First-principles data

Q: What does DFT-r2SCAN give for NbWGeSi3 (space group P4mm)?
A: The density is 8.35 g cm⁻³, the E_compound − E_competing phases is 80 meV per atom, the E_coh per atom is 5.67 eV per atom and the D(E_F) is 0.20 per eV per atom.

Q: What does DFT-r2SCAN give for a (001)-oriented ZnMgSi2N4 surface (space group P2_1)?
A: The surface energy is 2.17 J m-2.